First-principles data

Compound	Symmetry	Case	Theory	Result
AsSeBr	No. 11	at the lattice parameters of AsSeCl	r2SCAN+D3(BJ)	mean distance to the closest neighbouring atom 2.600 Å; ⟨dNN⟩ (Br site, 3-fold coordination) 2.846 Å
AgMoFr2Cl6	No. 225	at the lattice parameters of Fr2MoAgBr6	HSE06	mean distance to the closest neighbouring atom 2.835 Å; ⟨dNN⟩ (Cl site, 2-fold coordination) 2.763 Å
BiGa2Rh4Nb4Sb	No. 82	at the lattice parameters of Nb4Co4Ga2BiSb	HSE06	mean distance to the closest neighbouring atom 2.470 Å; ⟨dNN⟩ (Rh site, 8-fold coordination) 2.517 Å
Hg3SSeTe	No. 8	at the lattice parameters of Cd3SSeTe	r²SCAN	mean distance to the closest neighbouring atom 2.617 Å; ⟨dNN⟩ (Hg site, 4-fold coordination) 2.682 Å